First-principles data

| Crystal | System | Method | Remark | Result |
|---|---|---|---|---|
| α-cristobalite SiO2(101) with 4.9 single silanols per nm² | reaction O-AsCl2* + H2O → O-AsCl(OH)* + HCl (co-reactant's ligand exchange; following O-H* + AsCl3 → O-AsCl2* + HCl; the grafted As is bonded to one O of the surface), 1.63 nm² cell | HSE06-D3(BJ)//r2SCAN+rVV10 with a CCSD(T) cluster correction | not checked against measurements | adsorption energy prior to reaction (negative values indicate binding) -0.76 eV; reaction energy from separated reactants to separated products 0.23 eV; energy change on going from infinitely separated reactants to surface-bound products, before any desorb -0.13 eV; energy of desorption of the volatile reaction product 0.35 eV |
| clean Si(001)-2×1 | reaction GeH3C4H9(g) → GeH2C4H9* + H* (dissociative adsorption) at neighbouring atoms of two dimers in one row (bare Si and bare Si), 2.36 nm² cell | HSE06-D3(BJ)//r2SCAN+rVV10 | not checked against measurements | adsorption energy prior to reaction (negative values indicate binding) -0.98 eV |
| Ge(111), with one H on each top Ge atom | reaction Ge-H* + WF6 → Ge-WF5* + HF (ligand exchange on a hydrogen-ended surface), 1.25 nm² cell | r2SCAN+rVV10 | not checked against measurements | adsorption energy prior to reaction, negative for binding -0.25 eV; reaction energy from separated reactants to separated products 0.91 eV; reaction energy excluding product desorption (separated reactants to adsorbed products) 0.73 eV; desorption energy of the volatile product 0.18 eV |
| (0001) face of beta-Si3N4 carrying 6.0 NH2 and 6.0 NH groups per square nanometer | etch step (*N)2(*NH)Si(OCH3) + HCl(g) → (*N)2(*NH)SiCl + CH3OH(g) (HCl replacing OCH3), A_cell = 1.50 nm² | HSE06-D3(BJ)//r2SCAN+rVV10 with a CCSD(T) cluster correction | not checked against measurements; a proton is already shared or passed in the adsorbed state | pre-reaction adsorption energy (negative = favorable) -0.94 eV |
| clean (110) surface of InSb | reaction PH3(g) → PH2* + H* (dissociative adsorption; PH2 goes to the In atom and H to the Sb atom) at two bonded surface atoms (bare In and bare Sb), in-plane supercell area 1.80 nm² | rev-vdW-DF2//r2SCAN+rVV10 | not checked against measurements | adsorption energy prior to reaction, negative for binding -0.53 eV; product energy referenced to the separated reactants -0.12 eV |
| h-La2O3(0001), bare | etch step SF4(g) → F (on 3 La) + SF3 (on 2 La and 1 O), with the surface's La-O formed (SF4 breaking its S-F bond), A_cell = 1.20 nm² | r2SCAN+rVV10 | not checked against measurements; the adsorbed state is a chemically bound adduct; the path starts from an adduct | pre-reaction adsorption energy (negative = favorable) -1.50 eV |
| unpassivated MgO(100) surface | reaction H2O → OH* + H* (dissociative adsorption), in-plane supercell area 1.41 nm² | ωB97M-V//r2SCAN+rVV10 | not checked against measurements | adsorption energy prior to reaction, negative for binding -0.58 eV |
| F-covered amorphous HfO2 (6.7 F atoms/nm²) | ligand transfer F* + SiCl3(CH3) → Cl* + SiFCl2(CH3), which hands Cl to a top Hf atom (originally bonded to 5 F and 1 O), 1.19 nm² slab cell | RPBE//r2SCAN+rVV10 | not checked against measurements; one patch of a glass that a learned potential made; the surface is metastable, as it has a lower form | pre-reaction adsorption energy, negative for a bound state 0.32 eV; reaction energy from the separated reactants to the separated products -0.15 eV; E(adsorbed products) − E(separated reactants) 0.40 eV; energy to desorb the gaseous product -0.55 eV |
| InF3(01-12) | ligand transfer F* + AlCl(CH3)2 → Cl* + AlF(CH3)2, which hands Cl to a top In atom (originally bonded to 6 F; already with 1 Cl in place of as many F), 1.17 nm² cell | ωB97M-V//r2SCAN+rVV10 | not checked against measurements | pre-reaction adsorption energy, negative for a bound state -2.11 eV |
| clean InAs(001)-(2×4)β2 | reaction GaCl3(g) → GaCl2* + Cl* (dissociative adsorption; GaCl2 goes to the As atom and Cl to the In atom) at a threefold atom at the trench's edge and the dimer atom that it bears (bare In and bare As), in-plane supercell area 2.96 nm² | r2SCAN+rVV10 | not checked against measurements | adsorption energy prior to reaction, negative for binding -1.76 eV; product energy referenced to the separated reactants -1.16 eV |
| bare (001)-oriented monoclinic ZrO2 surface | etch step CH3F(g) → CH3 (on 1 O) + F (on 2 Zr) (CH3F breaking its C-F bond), A_cell = 1.07 nm² | HSE06-D3(BJ)//r2SCAN+rVV10 | not checked against measurements; the surface is metastable, as it has a lower form | pre-reaction adsorption energy (negative = favorable) -0.76 eV; relative energy of the product (separated reactants = 0) -2.68 eV |
| LaF3(0001) | ligand transfer F* + BBr3 → Br* + BFBr2, which hands Br to a top La atom (originally bonded to 9 F), 1.33 nm² cell | rev-vdW-DF2//r2SCAN+rVV10 | not checked against measurements | pre-reaction adsorption energy, negative for a bound state -1.17 eV; reaction energy from the separated reactants to the separated products -0.79 eV; E(adsorbed products) − E(separated reactants) -1.81 eV; energy to desorb the gaseous product 1.02 eV |
| hydroxylated α-Al2O3(0001) surface bearing 15.3 bridging OH per nm² | reaction O-H* + SiMe(NMe2)3 → O-SiMe(NMe2)2* + HNMe2 (first ligand exchange), A_cell = 1.37 nm² | HSE06-D3(BJ)//r2SCAN+rVV10 | not checked against measurements | adsorption energy prior to reaction (negative values indicate binding) -0.90 eV; reaction energy from separated reactants to separated products -0.82 eV; ΔE from infinitely separated reactants to infinitely separated products for the best of the sites tested -0.99 eV; energy change on going from infinitely separated reactants to surface-bound products, before any desorb -1.37 eV; energy of desorption of the volatile reaction product 0.55 eV |
| clean GaP(001)-2×4 with mixed dimers | reaction H2S(g) → SH* + H* (dissociative adsorption; SH goes to the Ga atom and H to the P atom) at the two atoms of one dimer (bare Ga and bare P), A_cell = 2.36 nm² | r2SCAN+rVV10 | not checked against measurements | adsorption energy prior to reaction (negative values indicate binding) -0.58 eV; final-state energy referenced to the separated reactants -1.30 eV |
| GaN(0001) surface with OH on three out of every four top Ga atoms and H2O on the fourth | reaction O-H* + SiH3(NiPr2) → O-SiH3* + HNiPr2 (first ligand exchange), in-plane supercell area 1.05 nm² | r2SCAN+rVV10 | not checked against measurements; the polar slab has an unscreened field | adsorption energy prior to reaction, negative for binding -0.57 eV; E_rxn at the most stable site found (separated products vs. separated reactants) -0.75 eV |
| Ge(001)-(2×1)-H surface | reaction SnCl2(g) + H* → SnHCl2* (insertion in a surface bond) at a surface Sn atom next to Ge, in-plane supercell area 2.56 nm² | RPBE//r2SCAN+rVV10 | not checked against measurements | adsorption energy prior to reaction, negative for binding 0.15 eV; product energy referenced to the separated reactants -0.03 eV |
| Si0.5Ge0.5(100) with each Si–Ge dimer capped by OH at Si and H at Ge, alternating sides along the row | etch step (*GeH)(*Si)2Si(OH) + HF(g) → (*GeH)(*Si)2SiF + H2O(g) (HF replacing OH), initial coordination shell of Si: O at 1.66 Å, two Si at 2.35 and 2.36 Å, Ge at 2.47 Å, rupture of the 1.66 Å bond, supercell area 1.22 nm² | HSE06-D3(BJ)//r2SCAN+rVV10 | not checked against measurements; one random arrangement of the alloy | pre-reaction adsorption energy (negative = favorable) -0.64 eV; reaction energy from separated reactants to separated products -0.35 eV; final-state energy relative to the separated reactants (products still adsorbed) -0.76 eV; E_des of the gaseous product 0.41 eV |